Within r²SCAN, a C dangling bond bonded to three Si atoms near the interface between nitrided SiO2 and the polar faces of 4H-SiC (1.0 Å into the 4H-SiC from interface 2, the C face, (000-1), of 4H-SiC against nitrided SiO2) (remark: one site in one model; shallow levels aren't counted) is found to have a stable charge with the Fermi level at the VBM of 4H-SiC of 0.00 e and a stable charge with the Fermi level at the CBM of 4H-SiC of -1 e.